First-principles data

Q: What does r2SCAN+rVV10 give for the sulfur-vacancy–oxygen complex near the interface of amorphous-HfO2-capped monolayer MoS2 (located in the single layer of MoS2, 1.5 Å off interface #1) (remark: one site in one model; shallow levels aren't counted)?
A: The stable charge state q for all Fermi levels in the gap of the MoS2 monolayer is 0.00 e.